Within r2SCAN+rVV10, potassium strontium cerium telluride (K₂SrCeTe₄) (space group P2/m) is found to have a principal EFG component Vzz at the Sr site of 1.63 ×10²¹ V/m², a strontium electric field gradient (EFG) asymmetry parameter of 0.53, a modulus of the strontium nuclear quadrupole coupling e²Qq/h of 12.0 MHz and a highest ν_NQR(Sr) of 1.95 MHz.